Simulation summary

* MnP-type iridium monosilicide(010) surface (Pnma, orthorhombic), t$_{film}$ = 6.5 Å: r2SCAN+SOC calculated band gap E$_g$ 0.00 eV
* Pd2Al, (001) film, about 15 Å thick, with Ag for the outermost Pd: PBEsol calculated band gap E$_g$ 0.00 eV
* HfTiNbSn, slab cut parallel to the (110) plane, thickness ~12 Å, Al replacing the outermost Sn atoms: HSE12+SOC calculated band gap E$_g$ 0.00 eV
* KLiZnTe$_2$(100) surface (I$\bar{4}$m2, tetragonal), t$_{film}$ = 4.3 Å: HSEsol calculated band gap E$_g$ 2.72 eV
* V$_6$Au (R$\bar{3}$, rhombohedral): HSE06 calculated band gap E$_g$ 0.00 eV
* Hf$_2$PtS$_2$TeSe$_3$ (Cm, monoclinic): HSE06+D3(BJ) calculated band gap E$_g$ 0.76 eV
* VRh$_3$Ga$_2$ (P4/mmm, tetragonal): HSE12s calculated band gap E$_g$ 0.00 eV
* Ba$_2$MgAu(110) surface (P4/mmm, tetragonal), t$_{film}$ = 5.7 Å: rev-vdW-DF2 calculated band gap E$_g$ 0.00 eV
* Ta$_{10}$Nb(001) surface (C2/m, monoclinic), t$_{film}$ = 21.3 Å: HSE06 calculated band gap E$_g$ 0.00 eV
* TiW$_2$(100) surface (I4/mmm, tetragonal), t$_{film}$ = 11.0 Å: HSE12s calculated band gap E$_g$ 0.00 eV
* W5Mo4 (I4/mmm): WC calculated band gap E$_g$ 0.00 eV
* Ca3Mg4 (P63/m), (0001) surface, 8.2 Å film: PBEsol calculated band gap E$_g$ 0.00 eV
* SrZn3 (R-3m): HSE06 calculated band gap E$_g$ 0.00 eV
* MnFe$_2$Ni (R$\bar{3}$m, rhombohedral): PBEsol+DMFT calculated band gap E$_g$ 0.00 eV
* silica (C2/m, monoclinic): DD-r2SCANH calculated band gap E$_g$ 9.88 eV; vs measured: SiO2 (hexagonal, P3121): band gap 8.9 eV (direct)
* LuPtAl (Pnma): rMS-RPBEl calculated band gap E$_g$ 0.00 eV